First-principles data

Q: What does HISS+SOC give for LaYAg2 (space group P4/mmm)?
A: The computed band gap is 0.00 eV.